compound	symmetry	functional	result	observed
BeCr2O4	Pnma, #62	r2SCAN	maximum local moment m_max 2.44 μ_B; volume magnetization μ0M 0.00 T; energy advantage of parallel spin alignment over the best alternative arrangement -24 meV per magnetic atom	ordered moment 1.55 μB (for Cr, 4.2 K, Cr I site)
HLiO	Ama2, #40	r2SCAN+D4	density ρ 1.75 g/cc; energy relative to competing phases -74 meV atom⁻¹	HLiO (tetragonal, P4/nmm): density 1.46 g/cm³ (298 K)